DFT results

Compound, Space group, System, Theory, Remark, Result
orthorhombic YTiCu₂Pd₄, Pmm2, -, SevenNet-l3i5 (machine-learned potential), doubtful: it relaxed to a cell whose proportions differ from the given one's by over 8%, formation energy -0.57 eV/atom
monoclinic Zr₆FeZn, C2/m, "neutral Zr-site vacancy (V_Zr) (12-fold site), 32-site supercell", PBEsol, -, density of states within about 0.4 eV of the Fermi level 1.009 states/eV per atom; spin polarisation near the Fermi level 2.14 %; net spin moment of the cell 1.79 μB; largest spin moment on one atom 0.950 μB
La6RhCo, R-3, "(11-20) surface, 10.1 Å film", r2SCAN, -, surface energy 0.79 J/m2
monoclinic CrRu₅, Cm, "(010) surface, 5.3 Å thick layer", PET-OMat-S (machine-learned potential), -, surface energy 3.02 J/m2
rhombohedral Ga₇N₃As₄, R3, "neutral Ga-site vacancy (V_Ga) (site 1 of 3), 42-site supercell", r2SCAN, -, mean outward shift of the defect site's first shell of neighbours -0.388 Å; largest shift of a host atom 0.429 Å
monoclinic La₃Rh₄Ga₂, C2/m, -, HSE06, doubtful: it includes the strain energy of another functional's geometry, formation energy -0.95 eV/atom
orthorhombic ZrNbFe₂As₂, Pmn2₁, -, PET-OMat-S (machine-learned potential), -, formation energy -0.61 eV/atom
orthorhombic Ta₃B₄, Immm, "In dopant on a Ta site (In_Ta) (7-fold site), 16.7% In substitution", r2SCAN+D3(BJ), -, density of states within about 0.4 eV of the Fermi level 0.213 states/eV per atom
Mn2PAs, Pmn21, -, LDA, -, magnetic moment 0.76 μB/atom
cubic Ti₄C₃O, Pm3̄m, -, WC, -, volume 9.8 Å³/atom
rhombohedral V₆Cr₇, R3̄m, "Mo dopant on a vanadium site (Mo_V) (15-fold site), sublattice concentration 1/24", r2SCAN+rVV10, -, density of states within about 0.4 eV of the Fermi level 0.967 states/eV per atom
orthorhombic Hf₂Zn₂Ga, Cmmm, "(100) surface, 10.5 Å thick layer", PET-OMat-S (machine-learned potential), -, surface energy 1.48 J/m2